DFT results

When triclinic OsMo7Se16 [No. 1] is calculated with r2SCAN+rVV10, the formation energy is -0.63 eV/atom.

When BaAg2GeS4 [I-42m] is calculated with r²SCAN, the formation energy is -0.93 eV/atom.

When orthorhombic Sc4P3Se [No. 65] is calculated with r2SCAN+rVV10, the formation energy is -1.80 eV/atom.

When tetragonal V5Se4 [No. 87] is calculated with PBEsol, the formation energy is -0.71 eV/atom.

When cubic Rb2LiGaF6 [No. 225] is calculated with r²SCAN, the formation energy is -3.09 eV/atom.

When YPdPb [P-62m] is calculated with r²SCAN, the formation energy is -0.81 eV/atom.

When orthorhombic Ti3SiN [No. 63] is calculated with revTPSS, the formation energy is -1.29 eV/atom.

When rhombohedral NaNiAsO4 [No. 148] is calculated with PBEsol, the formation energy is -1.30 eV/atom.

When orthorhombic RbNi5Sb3 [No. 63] is calculated with r²SCAN, the formation energy is -0.17 eV/atom.

When tetragonal Ti2Ni3Ir3 [No. 99] is calculated with r2SCAN+rVV10, the formation energy is -0.59 eV/atom.

We ran r²SCAN on orthorhombic Ru3Rh [No. 59] and found that its formation energy is 0.00 eV/atom.

We ran LDA on monoclinic ScHf5N6 [No. 12] and found that its formation energy is -2.18 eV/atom.

When triclinic Ba7W16O48Te [No. 1] is calculated with r2SCAN+U, the formation energy is -2.35 eV/atom.

We ran r²SCAN on orthorhombic NaLiW4O12 [No. 38] and found that its formation energy is -2.33 eV/atom.

We ran r²SCAN on SrUO3 [Pnma] and found that its formation energy is -3.42 eV/atom. In the lab, it shows a formation enthalpy of -1672.6 kJ/mol, or -3.4671 eV/atom (298.15 K).

We ran rev-vdW-DF2 on rhombohedral Ba2PdGa [No. 160] and found that its formation energy is -0.53 eV/atom.